Computed values

PtPdSi₂ in P2₁/m by DFT-r2SCAN -> length of lattice vector a 5.580 Å, cell length b 3.560 Å, c 6.024 Å, ρ 9.926 g cm⁻³, average nearest-neighbor distance ⟨dNN⟩ 2.427 Å, interaxial angle β in the conventional cell 90.19 °
MgScNO in Pbcm, at a pressure of 4.5 GPa by DFT-PBEsol (remark: doubtful) -> hole conductivity effective mass (directional harmonic mean) 0.480 m0